Calculated properties

PBEsol run on Ag₇In₆ [R3̄m], (101̄1) surface plane, film thickness 9.6 Å finished: work function φ = 4.28 eV
PBEsol run on LaYGe3 [Cmcm], (001) surface, 6.0 Å film finished: work function φ = 3.62 eV
optB88-vdW run on Sr2Pd2Al [Fdd2], (100) surface, 10.2 Å film finished: work function φ = 3.00 eV
r²SCAN+rVV10 run on Ta₃Zn₂N [P4₁32], (001) surface plane, film thickness 6.9 Å finished: work function φ = 4.10 eV